DFT (r2SCAN) gives GaAl2As3 (Cm, No. 8) (Cm configuration, 39% heteroatomic pairs) a V/N of 23 Å³ per atom.
PET-OMat-S (machine-learned potential) predicts that In3AlN3As (Pm, No. 6) has a V/N of 17 Å³ per atom.
DFT (PBE) predicts that Ta2NbC3 (C2/m, No. 12) (Immm ordered phase) has a V/N of 11 Å³ per atom.
EAM (force field) gives CoNi2Cu (C2/m, No. 12) (+2% equibiaxial strain in (001)) a V/N of 11 Å³ per atom.
DFT (PBEsol) gives InGaN2 (Cm) a V/N of 13 Å³ per atom.
BLYP predicts that Al2Ag3In3 (P-6m2, No. 187) (remark: doubtful: it relaxed to a cell whose proportions differ from the given one's by over 8%) has a V/N of 24 Å³ per atom.
DFT (r2SCAN) predicts that YSc2As3 (P4/mmm, No. 123) has a V/N of 22 Å³ per atom.
MACE-MPA-0 (machine-learned potential) gives CoFe3 (P4/mmm, No. 123) (+0.75% equibiaxial strain in (001)) a V/N of 12 Å³ per atom.